Simulation summary

crystal & space group & method & modulus of elasticity in shear [GPa] & Young's modulus E [GPa] \\
\hline
LiSnTe$_{2}$ & C2/c & r2SCAN+rVV10 & 22 & 54 \\
YZrSn & P4/nmm & PBEsol & 34 & 90 \\